Within r²SCAN, Ge5Si9 [C2, no. 5] ((001) plane strained biaxially by +1.6%) is found to have an electron effective mass of 0.27 m_e. Al2AsIn2P3 [R3m, no. 160] ((0001) plane strained biaxially by -3.6%) was studied in GGA-PBE, where its electron effective mass equals 0.27 m_e.